We ran rev-vdW-DF2 on HfZr2PtSe8 [P2/m] and found that its average volume per atom is 23.8 Å³ per atom. We ran DFT-PBEsol on Pt4Ni3PdAu4In4 [I4mm] and found that its average volume per atom is 15.7 Å³ per atom. When SbS [P-3m1] is calculated with rev-vdW-DF2, the average volume per atom is 25.4 Å³ per atom. When Ag5Sn2 [P4/mmm] is calculated with DFT-PBEsol, the average volume per atom is 19.8 Å³ per atom. We ran DFT-PBEsol on RhMgIn3 [Pm-3m] and found that its average volume per atom is 26.3 Å³ per atom. We ran DFT-PBEsol on Y2Ni6AlTl3 [C2/m] ((100) biaxial strain, ε = +2%) and found that its average volume per atom is 17.0 Å³ per atom. When Pb2HgSnTeSe3 [Pm] is calculated with DFT-r2SCAN, the average volume per atom is 29.3 Å³ per atom. When YTiNbIr2 [I-4m2] is calculated with HSE03, the average volume per atom is 19.7 Å³ per atom. When MgTaRuAu [F-43m] is calculated with MACE-MPA-0 (machine-learned potential), the average volume per atom is 16.4 Å³ per atom. When Cs2InF5 [P4/mmm] ((001) biaxial strain, ε = +1.5%) is calculated with DFT-r2SCAN, the average volume per atom is 24.1 Å³ per atom. We ran HSE06+D3 on SnPt2S4Se2 [P3m1] and found that its average volume per atom is 21.0 Å³ per atom. When Li2PtIn [F-43m] is calculated with vdW-DF-cx, the average volume per atom is 16.1 Å³ per atom. When Hf5Fe4Cu [P4/mmm] is calculated with PET-OMat-S (machine-learned potential), the average volume per atom is 15.7 Å³ per atom. We ran DFT-r2SCAN on Rh2AlInO8 [P-1] and found that its average volume per atom is 10.7 Å³ per atom. We ran DFT-HSE06 on Ta3Co4Ge4 [Immm] and found that its average volume per atom is 13.5 Å³ per atom. When Ti2CrCN2 [Fmm2] is calculated with DFT-PBEsol, the average volume per atom is 9.2 Å³ per atom.